crystal & space group & case & theory & remark & result \\
\hline
Bi$_2$AlFeO$_6$ & R3 & +3% uniaxial strain along [0001] & WC & not the ground state & maximum local spin moment 3.698 μ_B; E$_{strain}$ 5.297 meV atom⁻¹; axial stress under uniaxial loading (tensile positive) 4.663 GPa \\
CaMnSSe & Cm & +0.8% uniaxial strain along [100] & AM05 & - & maximum local spin moment 4.246 μ_B \\